crystal & symmetry & system & method & remark & result & lab value \\
\hline
BaAgZn2 & R3m & - & PET-OMAD-S (machine-learned potential) & - & lowest optical phonon at the zone centre (negative if imaginary) 47.97 cm⁻¹ & - \\
Sr4SnSe5 & R-3m & - & DFT (PBEsol) & - & lowest optical phonon at the zone centre (negative if imaginary) 40.45 cm⁻¹; mean electronic relative permittivity 6.855; long-wavelength refractive index (mean over directions) 2.618 & - \\
wurtzite Si0.5Ge0.5 & P6_3mc & pressure: 4 GPa & Tersoff (force field) & - & lowest optical phonon at the zone centre (negative if imaginary) 126.2 cm⁻¹ & - \\
Fe2MnPd & Cmmm & - & PET-OMat-S (machine-learned potential) & not the ground state & lowest optical phonon at the zone centre (negative if imaginary) 90.73 cm⁻¹ & - \\
CaFe3ZnAl & P2/m & - & PET-OMat-S (machine-learned potential) & - & lowest optical phonon at the zone centre (negative if imaginary) 125.4 cm⁻¹ & - \\
BeZn4SSe4 & R3m & - & PET-OMat-S (machine-learned potential) & - & lowest optical phonon at the zone centre (negative if imaginary) 40.06 cm⁻¹ & - \\
WPt3 & I4/mmm & pressure: 5 GPa & DFT (r2SCAN) & - & lowest optical phonon at the zone centre (negative if imaginary) 109.4 cm⁻¹ & - \\
BeZnSeTe & P3m1 & pressure: 1.5 GPa & DFT (PBEsol) & doubtful: the differences between the cells may be largely numerical noise or rounding & lowest optical phonon at the zone centre (negative if imaginary) 56.25 cm⁻¹ & - \\
Na2CuRhCl6 & R3 & - & hybrid DFT (HSE06) & - & lowest optical phonon at the zone centre (negative if imaginary) 63.43 cm⁻¹ & - \\
CaLaPdCu & F-43m & - & DFT-LDA & - & lowest optical phonon at the zone centre (negative if imaginary) 63.27 cm⁻¹ & - \\
Ag2HgSiSSe3 & Cm & - & DFT (PBEsol) & - & lowest optical phonon at the zone centre (negative if imaginary) 19.37 cm⁻¹ & - \\
KNaCd2Bi2 & P4mm & cell parameters taken from KNaMg2Bi2 & hybrid DFT (HSE06) & - & lowest optical phonon at the zone centre (negative if imaginary) 28.26 cm⁻¹ & - \\
Zr6NiGa2 & P-62m & - & DFT (PBEsol) & - & lowest optical phonon at the zone centre (negative if imaginary) 106.7 cm⁻¹ & - \\
TiIrRuSn & I-4m2 & - & hybrid DFT (HSE06) & - & lowest optical phonon at the zone centre (negative if imaginary) 135.0 cm⁻¹ & - \\
In2Al5P3As4 & R3m & -1.5% uniaxial strain along [0001] & DFT (PBEsol) & - & lowest optical phonon at the zone centre (negative if imaginary) 35.54 cm⁻¹; mean electronic relative permittivity 9.720; long-wavelength refractive index (mean over directions) 3.118; birefringence (extraordinary less ordinary index) -0.014 & - \\
ordered SnS0.25Se0.75 & R-3m & -1.2% strain applied along the [1-100] axis & DFT (PBEsol) & - & lowest optical phonon at the zone centre (negative if imaginary) 35.76 cm⁻¹ & - \\
Y2PdAg & P4/mmm & under biaxial strain of +1% in the (110) plane & DFT (PBEsol) & - & lowest optical phonon at the zone centre (negative if imaginary) 77.90 cm⁻¹ & - \\
Cs3TaS4 & I-43m & - & DFT-LDA & - & lowest optical phonon at the zone centre (negative if imaginary) 33.77 cm⁻¹ & - \\
Rb2KTlCl4 & P2/m & - & DFT (r2SCAN) & - & lowest optical phonon at the zone centre (negative if imaginary) 35.74 cm⁻¹; mean electronic relative permittivity 2.602; long-wavelength refractive index (mean over directions) 1.613 & - \\
skippenite (Bi2Se2Te) & - & pressure: 6 GPa & r2SCAN+D3(BJ) & - & lowest optical phonon at the zone centre (negative if imaginary) 52.45 cm⁻¹; mean lattice thermal conductivity at 300 K 3.936 W/(m K); lattice thermal conductivity across the c axis at 300 K 4.005 W/(m K); lattice thermal conductivity along the c axis at 300 K 3.797 W/(m K); mean lattice thermal conductivity at 300 K with a single isotope of each element 3.972 W/(m K) & Bi2Se2Te (R-3m): thermal conductivity = 1.45 W/(m K) (total, n-type), thermal conductivity = 1.45 W/(m K) (n-type, conductivity 8.3e4 S/m), thermal conductivity = 1.45 W/(m K) (n-type) \\
Ta6NiPt3 & Amm2 & under biaxial strain of +0.75% in the (100) plane & PET-OMat-S (machine-learned potential) & - & lowest optical phonon at the zone centre (negative if imaginary) 45.45 cm⁻¹ & - \\
BaAsBS4 & C2/m & - & DFT (PBEsol) & - & lowest optical phonon at the zone centre (negative if imaginary) 30.62 cm⁻¹; mean electronic relative permittivity 5.724; long-wavelength refractive index (mean over directions) 2.393 & - \\
Ba3As2P4N8O6 & P-1 & -2.4% strain applied along the [001] axis & DFT (r2SCAN) & - & lowest optical phonon at the zone centre (negative if imaginary) 59.26 cm⁻¹; mean electronic relative permittivity 3.712; long-wavelength refractive index (mean over directions) 1.927 & - \\
Ti2As & I4/mmm & - & DFT (r2SCAN) & - & lowest optical phonon at the zone centre (negative if imaginary) 122.1 cm⁻¹ & - \\